| compound | symmetry | system | theory | remark | result |
|---|---|---|---|---|---|
| the aqueous cleavage of the Si-O bond of Si(OH)2F-OSiH3 (a cluster model of SiO2) by F⁻ | - | no further explicit waters, etchant at 1 mol/L, associative path | LC-ωPBE-D3(BJ)/SMD//B3LYP-D4 | this method missed its lab check; with so few waters the separated reactants lie too high, so the etchant seems too reactive | ΔG of the reactant complex vs. separated reactants (25 °C) -47.5 kJ/mol; ΔG of TS1 for Si-F bond formation at 25 °C with respect to the separate reactants -24.2 kJ/mol; Gibbs free energy change for forming the intermediate adduct from the separated reactants at 25 °C -72.1 kJ/mol; relative free energy of TS2 at 25 °C (Si-O cleavage, separated reactants taken as zero) 2.7 kJ/mol; G(product complex) − G(separated reactants) at 25 °C -34.3 kJ/mol |
| a-Ga-Zn-O (cation ratio Ga:Zn = 1:5) | - | Zn atom (bonded to 4 O; 2.37 Å from the defect) at an O vacancy holding two H (charge +2; as one H on metal and a hydroxyl; the missing O was bonded to 2 Ga and 1 Zn; nearest metals Ga at 1.7 Å, Zn at 2.0 Å, Ga at 2.9 Å, Zn at 3.0 Å and Ga at 3.3 Å) | LAK on r2SCAN geometries | such values missed their lab check; a learned potential made the glass | ⁶⁷Zn quadrupolar coupling constant C_Q -27.5 MHz |
| TS(SiH2I2 + SiHCl3 → SiHI2SiCl3 + H2, gas-phase silylation) | - | singlet pathway | ωB97X-D3(BJ) | - | abs(ν_imag) 1221 cm-1; Si···H separation in the additional bonding contact between the reactants 1.62 Å; Mayer bond order of the additional Si–H bond between the two reactants 0.34; sum of Hirshfeld charges on the atoms of the first reactant 0.09 e |
| FSG (SiOF) with 7 at.% F (modeled as Si36F8O68) | - | reaction Si-F + H2S → Si-SH + HF of one molecule with one Si-F bond, cleavage of one 1.58 Å bond chosen for a low-lying transition state, between an attacked Si bonded to 1 F and 3 O and a leaving F bonded to 1 Si | rev-vdW-DF2 on r2SCAN+rVV10 geometries | the same calculation in r2SCAN+rVV10 missed its lab check on reaction energies; the glass is a bond-switching model | reaction energy ΔE (from the isolated molecule and bare glass, byproduct released as gas, negative if favorable) 0.70 eV |
| Rh2 Si1 | Pnma | Co2Si-type, b < a < c, (101)[010] shear, all other stress components relaxed | r²SCAN | - | ΔV/V0 at shear strain γ = 1.4% 0.0 %; ΔV/V0 at shear strain γ = 3.5% 0.1 %; ΔV/V0 at shear strain γ = 7% 0.5 %; ΔV/V0 at shear strain γ = 10.5% 1.2 %; ΔV/V0 at shear strain γ = 12.2% 1.7 %; ΔV/V0 at shear strain γ = 14% 2.3 % |
| clean InN(10-10) | - | reaction SiH2Cl2(g) → SiH2Cl* + Cl* (dissociative adsorption; SiH2Cl goes to the N atom and Cl to the In atom) at two bonded surface atoms (bare In and bare N), 1.61 nm² cell | r2SCAN+rVV10 | this method missed its lab check on barriers; a lower path may exist; no saddle was found | energy barrier measured from the start of the path 0.00 eV |
| zinc-blende ZnSe | - | point defect As_Se, M_tot = 1 μ_B at q = 0, M_tot = 0 μ_B at q = -1 | r2SCAN + one-dimensional multiphonon theory with HSE06 coupling | from an extrapolated curve; near or past the s-wave limit, so it only shows fast capture; such values missed their lab check badly, and real capture can be far faster | σp (direct multiphonon, 300 K, q = -1) 3.3e-13 cm² |
| amorphous In-Ga-Zn oxide (In:Ga:Zn = 3:2:1) | - | 102 O atoms, defect-free, quenched sample 8 | r2SCAN with semicore states | such values missed their lab check; a learned potential made the glass | overall mean magnitude of the ¹⁷O NMR quadrupolar coupling C_Q 3.71 MHz; mean abs(C_Q) of ¹⁷O (51 sites, O–metal CN = 3) 4.85 MHz; mean abs(C_Q) of ¹⁷O (51 sites, O–metal CN = 4) 2.58 MHz |